First-principles data

bare W(110), W atom (in F4W; bonded to 4 F, and to W of the surface) of the adsorbed product of the step WF5* → WF4* + F* (earlier: WF6 dissociates at its bond to F), coverage 0.88 per nm² by PBEsol ΔSCF on r²SCAN+rVV10 geometries (remark: its lab check passed, but had no case like this; the product may have lower forms; less sure for a transition metal in a compound) → W 4f7/2 binding energy (referenced to the Fermi level, calibrated to one measured line) 32.80 eV, W 4f7/2 relative binding energy (substrate line set to zero) 1.41 eV